We ran DFT (PBEsol) on V$_{2}$Sn$_{3}$SSe$_{9}$ (#156) and found that its average DOS within approximately ±0.4 eV of the Fermi level is 0.426 states/eV per atom, its spin polarization near E$_{F}$ is 69.03 % and its maximum spin magnetic moment on a single atom is 1.392 μB.

We ran r2SCAN+SOC on Ir$_{4}$CuAuZn$_{6}$ (#10) and found that its average DOS within approximately ±0.4 eV of the Fermi level is 0.260 states/eV per atom and its ΔE vs. C2/m order is -5.133 meV atom⁻¹.

When Sr$_{2}$CaMgCu$_{4}$Sb$_{4}$ (#12) is calculated with rev-vdW-DF2, the average DOS within approximately ±0.4 eV of the Fermi level is 0.121 states/eV per atom.

When HfZrSbAs (P-6m2) is calculated with DFT-LDA, the average DOS within approximately ±0.4 eV of the Fermi level is 0.306 states/eV per atom.

We ran r2SCAN+D3(BJ) on 4H-NbSe2 (P-6m2) and found that its average DOS within approximately ±0.4 eV of the Fermi level is 0.709 states/eV per atom.

When CoNi$_{2}$Ag$_{3}$Pt$_{6}$ (#6) is calculated with HSE06 hybrid DFT, the average DOS within approximately ±0.4 eV of the Fermi level is 0.352 states/eV per atom, the spin polarization near E$_{F}$ is -19.25 % and the maximum spin magnetic moment on a single atom is 2.502 μB.

We ran r2SCAN meta-GGA on Sr$_{3}$Ca$_{3}$Pb$_{10}$ (#5) and found that its average DOS within approximately ±0.4 eV of the Fermi level is 0.439 states/eV per atom.

We ran DFT (PBEsol) on chromium diantimonide (#34) (uniaxial strain ε = -1% along [100]) and found that its average DOS within approximately ±0.4 eV of the Fermi level is 0.429 states/eV per atom, its maximum spin magnetic moment on a single atom is 2.465 μB, its energy relative to the unstrained structure is 0.788 meV atom⁻¹ and its applied uniaxial stress (σ > 0 for tension) is -1.139 GPa. Measurements on unstrained CrSb2 (marcasite/loellingite type, Pnnm) find an ordered moment of 1.94 μB (for Cr, 4 K, neutron diffraction).

We ran WC on Ca$_{2}$LaYAl$_{4}$Si$_{4}$ (#12) and found that its average DOS within approximately ±0.4 eV of the Fermi level is 0.417 states/eV per atom.

When Cu$_{6}$Hf$_{2}$TaAs$_{6}$ (#162) (+1.5% isotropic strain within the (11$\bar{2}$0) plane) is calculated with DFT (PBEsol), the average DOS within approximately ±0.4 eV of the Fermi level is 0.362 states/eV per atom, the energy relative to the unstrained structure is 3.733 meV atom⁻¹ and the average in-plane stress (σ$_{xx}$ + σ$_{yy}$)/2 (tensile > 0) is 2.482 GPa.

When Hf$_{4}$CN$_{3}$ (#15) ([010], [100] shear strain component = +1.5%) is calculated with r2SCAN meta-GGA, the average DOS within approximately ±0.4 eV of the Fermi level is 0.255 states/eV per atom, the energy relative to the unstrained structure is 1.481 meV atom⁻¹ and the shear stress σ$_{s}$ is 2.710 GPa.

We ran AM05 on La3Cr2N6 (I4/mmm) (spins alternating (110) planes) and found that its average DOS within approximately ±0.4 eV of the Fermi level is 0.631 states/eV per atom and its maximum spin magnetic moment on a single atom is 0.403 μB.